First-principles data

1. K2Ag2GeS4 [Fddd]: r2SCAN K 3p orbital occupancy per atom 6.0, mean energy of the filled potassium 3p states measured from the valence band edge -13.41 eV, Ag 4d orbital occupancy per atom 9.8, mean energy of the filled silver 4d states measured from the valence band edge -3.21 eV, Ge 4s orbital occupancy per atom 1.2, mean energy of the filled germanium 4s states measured from the valence band edge -9.91 eV
2. Ni2MnV [P4/mmm]: r2SCAN V 3d orbital occupancy per atom 3.9, occupied V 3d band centre relative to EF -2.35 eV, Mn 3d orbital occupancy per atom 5.8, occupied Mn 3d band centre relative to EF -2.73 eV, Ni 3d orbital occupancy per atom 8.8, occupied Ni 3d band centre relative to EF -2.37 eV
3. FeZnF5 [P2_1/c]: r2SCAN+U Zn 3d orbital occupancy per atom 9.9, mean energy of the filled zinc 3d states measured from the valence band edge -3.15 eV, Fe 3d orbital occupancy per atom 5.5, mean energy of the filled iron 3d states measured from the valence band edge -5.48 eV, F 2p orbital occupancy per atom 5.7, mean energy of the filled fluorine 2p states measured from the valence band edge -2.71 eV
4. Ba3ZnRu2O9 [P63/mmc]: r2SCAN Ba 5p orbital occupancy per atom 5.9, mean energy of the filled barium 5p states measured from the valence band edge -11.15 eV, Zn 3d orbital occupancy per atom 9.9, mean energy of the filled zinc 3d states measured from the valence band edge -5.08 eV, Ru 4d orbital occupancy per atom 5.6, mean energy of the filled ruthenium 4d states measured from the valence band edge -4.08 eV
5. BiSn3Mg4Ba2 [P-4m2]: r2SCAN Ba 5p orbital occupancy per atom 6.0, occupied Ba 5p band centre relative to EF -14.18 eV, Sn 5s orbital occupancy per atom 1.7, occupied Sn 5s band centre relative to EF -7.25 eV, Sn 5p orbital occupancy per atom 4.2, occupied Sn 5p band centre relative to EF -1.88 eV
6. monoclinic terbium oxyhydroxide: r2SCAN Tb 5d orbital occupancy per atom 1.2, mean energy of the filled terbium 5d states measured from the valence band edge -2.28 eV, O 2p orbital occupancy per atom 4.9, mean energy of the filled oxygen 2p states measured from the valence band edge -2.08 eV, H 1s orbital occupancy per atom 0.3, mean energy of the filled hydrogen 1s states measured from the valence band edge -5.83 eV
7. SnAu4Ag5 [C2/m]: r2SCAN Sn 5p orbital occupancy per atom 2.9, occupied Sn 5p band centre relative to EF -4.05 eV
8. Ga3Zn4MgLa2 [P-4m2]: r2SCAN La 5d orbital occupancy per atom 2.5, occupied La 5d band centre relative to EF -1.99 eV, La 4f orbital occupancy per atom 0.1, occupied La 4f band centre relative to EF -1.47 eV, Zn 3d orbital occupancy per atom 9.9, occupied Zn 3d band centre relative to EF -7.41 eV
9. C15 NpFe2 [Fd-3m]: r2SCAN Np 6d orbital occupancy per atom 2.9, occupied Np 6d band centre relative to EF -2.80 eV, Np 5f orbital occupancy per atom 4.1, occupied Np 5f band centre relative to EF -1.11 eV, Fe 3d orbital occupancy per atom 6.7, occupied Fe 3d band centre relative to EF -2.65 eV
10. Mo2Nb2Ta3 [R-3m]: r2SCAN Ta 5d orbital occupancy per atom 4.0, occupied Ta 5d band centre relative to EF -1.84 eV, Nb 4d orbital occupancy per atom 4.2, occupied Nb 4d band centre relative to EF -1.95 eV, Mo 4d orbital occupancy per atom 5.3, occupied Mo 4d band centre relative to EF -1.94 eV
11. FeMnZrHf [F-43m]: r2SCAN Fe 3d orbital occupancy per atom 6.8, occupied Fe 3d band centre relative to EF -2.04 eV
12. antifluorite K2ReBr6 [Fm-3m]: r2SCAN+rVV10 K 3p orbital occupancy per atom 6.0, mean energy of the filled potassium 3p states measured from the valence band edge -13.07 eV, Re 5d orbital occupancy per atom 5.2, mean energy of the filled rhenium 5d states measured from the valence band edge -2.91 eV, Br 4p orbital occupancy per atom 5.4, mean energy of the filled bromine 4p states measured from the valence band edge -2.38 eV